r²SCAN ΔSCF on r²SCAN+rVV10 geometries predicts that a surface Ge atom (bonded to H and 3 Ge; 0.4 Å below the adsorbate-free surface's top heavy atom) beside the adsorbed product of the step NH3 → NH2* + H* (NH3 dissociates at a bond to H) on Ge(100)-p(2×2) (clean, buckled dimers) (surface coverage 0.78 nm⁻²) (remark: a 3p hole stands in for the 3d one; the product may have lower forms) has an EB(Ge 3d5/2) (adsorbate-free surface E_vac = 0, calibrated to one experimental line) of 33.94 eV, a ΔEB(Ge 3d5/2) relative to the substrate line of 0.14 eV, an initial-state contribution to the substrate-referenced germanium 3d5/2 binding-energy shift of -0.03 eV and a Ge 3d5/2 XPS shift due to final-state effects, measured from the substrate's own peak of 0.17 eV.
PBEsol ΔSCF on r²SCAN+rVV10 geometries gives a surface Ge atom (bonded to 3 Si, and to B of the adsorbate; 0.4 Å below the adsorbate-free surface's top heavy atom) beside reacted BF3 (split into BF2 (on Ge) and F (on Si)) on clean p(2×2)-reconstructed Si0.5Ge0.5(100) surface with asymmetric dimers (surface coverage 0.82 nm⁻²) (remark: its lab check passed, but had no case like this; one random arrangement of the alloy; a 3p hole stands in for the 3d one; other products may be lower) an EB(Ge 3d5/2) (adsorbate-free surface E_vac = 0, calibrated to one experimental line) of 34.05 eV and a ΔEB(Ge 3d5/2) relative to the substrate line of 0.13 eV.
r²SCAN ΔSCF on r²SCAN+rVV10 geometries predicts that a Ge atom (bonded to 4 Co of the surface) of reacted GeCl4 (split into Ge (on Co) and 4 × Cl (on Co)) on Co(0001) (clean surface) (surface coverage 1.19 nm⁻²) (remark: its lab check passed, but had no case like this; a 3p hole stands in for the 3d one; other products may be lower) has a Ge 3d5/2 core-level binding energy (CLBE, Fermi-level reference, aligned to one measured peak) of 28.43 eV.